According to r²SCAN, an O atom (bonded to 1 In and 2 Ga; 3.60 Å from the defect) at an O vacancy holding one H (charge +1; as H on metal; the missing O was bonded to 3 In and 1 Ga; nearest metals Ga at 1.9 Å, In at 2.2 Å, In at 2.4 Å, In at 2.6 Å and Ga at 3.6 Å) in amorphous InGaZnO4 (a-InGaZnO4) (remark: not checked against measurements; a learned potential made the glass; without the cell's charged background, about 0.2 eV higher per unit of positive charge; with the core hole its sign may differ) has an initial-state oxygen 1s core-electron binding energy minus its mean value in the film without defects of 0.26 eV and an initial-state O 1s core-level binding energy shift relative to the same atom in the defect-free structure of 0.14 eV.